Computed values

compound & symmetry & theory & result \\
\hline
monoclinic Ba2Ni2Ge2N & C2/m, #12 & DFT-r2SCAN & interband ε2 (0.5 eV) 50; interband ε2 (0.75 eV) 40; interband ε2 (1 eV) 27; interband ε2 (1.25 eV) 17; interband ε2 (1.5 eV) 12; interband ε2 (2 eV) 9.8 \\
hexagonal CaPd2Al3 & P6/mmm, #191 & DFT-r2SCAN & interband ε2 (0.5 eV) 105; interband ε2 (0.75 eV) 67; interband ε2 (1 eV) 38; interband ε2 (1.25 eV) 27; interband ε2 (1.5 eV) 21; interband ε2 (2 eV) 9.5 \\
Sr2MgPt3Al4 & P-4m2 & DFT-r2SCAN & interband ε2 (3 eV) 4.9; interband ε2 (5 eV) 6.4 \\
Ti5Zn2Ga5 & C2/m & DFT-r2SCAN & interband ε2 (3 eV) 13; interband ε2 (5 eV) 16 \\
tetragonal LaPd4In6 & I-42m, #121 & DFT-r2SCAN & interband ε2 (3 eV) 12; interband ε2 (5 eV) 5.3 \\
tetragonal ZrRh4Zn3 & P4/mmm, #123 & DFT-r2SCAN & interband ε2 (0.5 eV) 31; interband ε2 (0.75 eV) 32; interband ε2 (1 eV) 25; interband ε2 (1.25 eV) 22; interband ε2 (1.5 eV) 21; interband ε2 (2 eV) 21 \\
tetragonal Ti3TcZn2 & P4/mmm, #123 & DFT-r2SCAN & interband ε2 (0.5 eV) 45; interband ε2 (0.75 eV) 31; interband ε2 (1 eV) 23; interband ε2 (1.25 eV) 23; interband ε2 (1.5 eV) 24; interband ε2 (2 eV) 24 \\
tetragonal LaAu4Sn6 & I-42m, #121 & DFT-r2SCAN & interband ε2 (0.5 eV) 78; interband ε2 (0.75 eV) 77; interband ε2 (1 eV) 62; interband ε2 (1.25 eV) 53; interband ε2 (1.5 eV) 39; interband ε2 (2 eV) 28 \\
orthorhombic Rh6In5Ga & Cmmm, #65 & DFT-r2SCAN & interband ε2 (0.5 eV) 19; interband ε2 (0.75 eV) 23; interband ε2 (1 eV) 20; interband ε2 (1.25 eV) 18; interband ε2 (1.5 eV) 16; interband ε2 (2 eV) 16 \\
tetragonal NbVMoRu & P4mm, #99 & DFT-r2SCAN & interband ε2 (0.5 eV) 82; interband ε2 (0.75 eV) 53; interband ε2 (1 eV) 56; interband ε2 (1.25 eV) 81; interband ε2 (1.5 eV) 50; interband ε2 (2 eV) 35 \\
michenerite (BiPdTe) & - & r2SCAN+rVV10 & interband ε2 (3 eV) 16; interband ε2 (5 eV) 4.9 \\
orthorhombic ScZrPd2 & Cmcm, #63 & DFT-r2SCAN & interband ε2 (0.5 eV) 75; interband ε2 (0.75 eV) 51; interband ε2 (1 eV) 42; interband ε2 (1.25 eV) 30; interband ε2 (1.5 eV) 20; interband ε2 (2 eV) 12 \\
rhombohedral Ca2CuSi & R3m, #160 & r2SCAN+rVV10 & interband ε2 (3 eV) 4.0; interband ε2 (5 eV) 5.6 \\
CaGe3 & I4/mmm & DFT-r2SCAN & interband ε2 (0.5 eV) 174; interband ε2 (0.75 eV) 66; interband ε2 (1 eV) 44; interband ε2 (1.25 eV) 36; interband ε2 (1.5 eV) 27; interband ε2 (2 eV) 18 \\
tetragonal YRuGe & I4/mmm, #139 & DFT-r2SCAN & interband ε2 (0.5 eV) 15; interband ε2 (0.75 eV) 21; interband ε2 (1 eV) 18; interband ε2 (1.25 eV) 24; interband ε2 (1.5 eV) 25; interband ε2 (2 eV) 20 \\
orthorhombic NbPd2 & Immm, #71 & DFT-r2SCAN & interband ε2 (3 eV) 21; interband ε2 (5 eV) 9.2 \\
tetragonal La3Pd2B2N3 & I4/mmm, #139 & DFT-r2SCAN & interband ε2 (3 eV) 6.5; interband ε2 (5 eV) 5.4 \\
orthorhombic PrPd2Al & Pnma, #62 & DFT-r2SCAN & interband ε2 (0.5 eV) 75; interband ε2 (0.75 eV) 46; interband ε2 (1 eV) 35; interband ε2 (1.25 eV) 25; interband ε2 (1.5 eV) 26; interband ε2 (2 eV) 19 \\
monoclinic Hf4PTe5 & C2/m, #12 & r2SCAN+rVV10 & interband ε2 (3 eV) 8.6; interband ε2 (5 eV) 9.8 \\
tetragonal Ag2AuGeTe4 & I-42m, #121 & r2SCAN+rVV10 & interband ε2 (0.5 eV) 13; interband ε2 (0.75 eV) 14; interband ε2 (1 eV) 7.3; interband ε2 (1.25 eV) 9.2; interband ε2 (1.5 eV) 9.2; interband ε2 (2 eV) 4.9 \\
La2NS & R-3m & DFT-r2SCAN & interband ε2 (0.5 eV) 10; interband ε2 (0.75 eV) 22; interband ε2 (1 eV) 8.1; interband ε2 (1.25 eV) 3.9; interband ε2 (1.5 eV) 2.0; interband ε2 (2 eV) 0.83 \\
orthorhombic ZrNiGe & Pnma, #62 & DFT-r2SCAN & interband ε2 (3 eV) 14; interband ε2 (5 eV) 10 \\
orthorhombic MgNi5Al6 & Cmmm, #65 & DFT-r2SCAN & interband ε2 (0.5 eV) 72; interband ε2 (0.75 eV) 27; interband ε2 (1 eV) 17; interband ε2 (1.25 eV) 9.4; interband ε2 (1.5 eV) 8.7; interband ε2 (2 eV) 17 \\
tetragonal WAlSi & I4mm, #107 & DFT-r2SCAN & interband ε2 (3 eV) 11; interband ε2 (5 eV) 20 \\